{"compound": "H/Si(110) (H-capped everywhere but the reacting site)", "system": "band of the antisymmetric Si-H stretch of SiH3 bonded to Si (one mode per cell) at the reacting site after the step Si2H6(g) → Si2H5* + H* (at two bonded surface atoms (bare Si and bare Si)), A_cell = 1.3 nm²", "method": "GGA-PBEsol", "remark": "not checked against measurements; the product may have lower forms", "I_IR per cell (E ⊥ surface) [km/mol]": 0.3}
{"compound": "α-cristobalite SiO2(101) with 4.9 NH2 per nm²", "system": "band of the rock of NH2 bonded to Si (2 modes per cell) at the reacting site after the step N-H* + Hf(NEtMe)4 → N-Hf(NEtMe)3* + HNEtMe, 1.6 nm² cell", "method": "GGA-PBEsol", "remark": "not checked against measurements; one of several forms of this termination; the product may have lower forms; rough, from few k-points", "per-cell infrared absorption intensity summed over x and y in the surface plane [km/mol]": 280}
{"compound": "hydroxylated α-Al2O3(0001), with 15.3 bridging OH per nm²", "system": "band of the bend of OH bonded to two Al (the lower in wavenumber of 2 such; 5 modes per cell), 1.4 nm² cell", "method": "GGA-PBEsol", "remark": "not checked against measurements; rough, from few k-points", "per-cell infrared absorption intensity summed over x and y in the surface plane [km/mol]": 2900}
{"compound": "β-Si₃N₄(0001) with surface densities of 6.0 nm⁻² for NH₂ and 6.0 nm⁻² for NH", "system": "band of the antisymmetric C-H stretch of CH3 bonded to N (2 modes per cell) at the reacting site after the step N-H* + SiMe2(NMe2)2 → N-SiMe2(NMe2)* + HNMe2, A_cell = 1.5 nm²", "method": "GGA-PBEsol", "remark": "not checked against measurements; the product may have lower forms; rough, from few k-points", "per-cell infrared absorption intensity summed over x and y in the surface plane [km/mol]": 22}
{"compound": "2×1-reconstructed (100) face of germanium with one hydrogen atom chemisorbed on every dimer atom", "system": "band of the skeletal bend at Ge bonded to three Ge and N (mixed with the torsion of CH3 bonded to N; motion of the slab's own bonds; one mode per cell) at the reacting site after the step Ge-H* + SiMe3(NMe2) → Ge-NMe2* + SiHMe3, A_cell = 1.3 nm²", "method": "r²SCAN+rVV10", "remark": "not checked against measurements; this method's intensities are noisy on Si and Ge, and weak ones by twofold or more; the product may have lower forms", "I_IR per cell (E ⊥ surface) [km/mol]": 0.0}
{"compound": "hydroxylated monoclinic HfO2(-111), with 2.3 terminal OH and 2.3 bridging OH per nm²", "system": "band of the C-C stretch of CH bonded to two C (mixed with the bend of CH bonded to two C; skeletal bend at CH bonded to two C; the 3rd highest in wavenumber of 3 such; one mode per cell) at the reacting site after the step OH* + aniline → NHPh* + H2O, 1.3 nm² cell", "method": "rev-vdW-DF2", "remark": "not checked against measurements; the product may have lower forms", "I_IR per cell (E ⊥ surface) [km/mol]": 0.7}